DFT results

monoclinic SnCaSr2Te4 (P2/m, monoclinic) was studied in M08-HX, where its calculated widest gap near the Fermi level equals 4.170 eV and its calculated gap between filled and empty levels equals 4.170 eV.